Computed values

CsGdMnS3 in Cmcm; r²SCAN+rVV10; main component V_zz of the EFG tensor at Cs: 6.47 ×10²¹ V/m²; EFG asymmetry parameter η at the Cs site: 0.33; magnitude of e²qQ/h at the Cs site: 0.536 MHz; highest NQR transition frequency for Cs: 0.114 MHz; main component V_zz of the EFG tensor at Gd: 8.09 ×10²¹ V/m²; EFG asymmetry parameter η at the Gd site: 0.53
La2Ir3ZnSn4 in P-4m2; DFT-r2SCAN; main component V_zz of the EFG tensor at La: 6.82 ×10²¹ V/m²; EFG asymmetry parameter η at the La site: 0.61; magnitude of e²qQ/h at the La site: 34.0 MHz; highest NQR transition frequency for La: 7.00 MHz; main component V_zz of the EFG tensor at Zn: -0.94 ×10²¹ V/m²; EFG asymmetry parameter η at the Zn site: 0.00
Ga6Ge5 in R-3c; DFT-r2SCAN; main component V_zz of the EFG tensor at Ga: -6.71 ×10²¹ V/m²; EFG asymmetry parameter η at the Ga site: 0.53; magnitude of e²qQ/h at the Ga site: 27.7 MHz; highest NQR transition frequency for Ga: 14.5 MHz
Y3Sb5O12 in I-43m; DFT-r2SCAN; main component V_zz of the EFG tensor at Y: -12.1 ×10²¹ V/m²; EFG asymmetry parameter η at the Y site: 0.00
TbRhSb in Pnma; DFT-r2SCAN; main component V_zz of the EFG tensor at Rh: 4.18 ×10²¹ V/m²; EFG asymmetry parameter η at the Rh site: 0.57; main component V_zz of the EFG tensor at Sb: 7.98 ×10²¹ V/m²; EFG asymmetry parameter η at the Sb site: 0.12; magnitude of e²qQ/h at the Sb site: 105 MHz; highest NQR transition frequency for Sb: 31.3 MHz
Ca3GeCl8 in R-3m; r²SCAN+rVV10; main component V_zz of the EFG tensor at Ca: 1.55 ×10²¹ V/m²; EFG asymmetry parameter η at the Ca site: 0.05; magnitude of e²qQ/h at the Ca site: 1.53 MHz; highest NQR transition frequency for Ca: 0.327 MHz; main component V_zz of the EFG tensor at Ge: 1.57 ×10²¹ V/m²; EFG asymmetry parameter η at the Ge site: 0.00
FeNi in P63/mmc; DFT-r2SCAN; main component V_zz of the EFG tensor at Fe: 1.82 ×10²¹ V/m²; EFG asymmetry parameter η at the Fe site: 0.00; main component V_zz of the EFG tensor at Ni: -1.80 ×10²¹ V/m²; EFG asymmetry parameter η at the Ni site: 0.00; magnitude of e²qQ/h at the Ni site: 7.04 MHz; highest NQR transition frequency for Ni: 3.52 MHz
ScIrZn2 in I4/mmm; DFT-r2SCAN; main component V_zz of the EFG tensor at Sc: 6.13 ×10²¹ V/m²; EFG asymmetry parameter η at the Sc site: 0.00; magnitude of e²qQ/h at the Sc site: 32.6 MHz; highest NQR transition frequency for Sc: 6.99 MHz; main component V_zz of the EFG tensor at Zn: -4.90 ×10²¹ V/m²; EFG asymmetry parameter η at the Zn site: 0.00
Ti3Ru in Immm; DFT-r2SCAN; main component V_zz of the EFG tensor at Ru: 4.63 ×10²¹ V/m²; EFG asymmetry parameter η at the Ru site: 0.76; magnitude of e²qQ/h at the Ru site: 51.5 MHz; highest NQR transition frequency for Ru: 14.2 MHz
Ag2Mg(CO3)2 in C2/m; DFT-r2SCAN; main component V_zz of the EFG tensor at C: 3.01 ×10²¹ V/m²; EFG asymmetry parameter η at the C site: 0.09
Zr2CP in R-3m; DFT-r2SCAN; main component V_zz of the EFG tensor at Zr: 1.00 ×10²¹ V/m²; EFG asymmetry parameter η at the Zr site: 0.00; magnitude of e²qQ/h at the Zr site: 4.27 MHz; highest NQR transition frequency for Zr: 1.28 MHz; main component V_zz of the EFG tensor at C: 0.03 ×10²¹ V/m²; main component V_zz of the EFG tensor at P: -0.73 ×10²¹ V/m²
La2MnPd3Sn4 in P-4m2; DFT-r2SCAN; main component V_zz of the EFG tensor at La: 4.98 ×10²¹ V/m²; EFG asymmetry parameter η at the La site: 0.05; magnitude of e²qQ/h at the La site: 24.8 MHz; highest NQR transition frequency for La: 5.32 MHz; main component V_zz of the EFG tensor at Mn: -1.01 ×10²¹ V/m²; EFG asymmetry parameter η at the Mn site: 0.00